Simulation summary

## Sn(NMe2)4 adsorbed on a free monolayer of MoS2, coverage 0.72 × 10¹⁴ cm⁻², molecular state
r2SCAN+rVV10 results
closest nonbonded contact between adsorbate H and surface S: 2.80 Å
largest Sn-N bond length change upon adsorption: 0.012 Å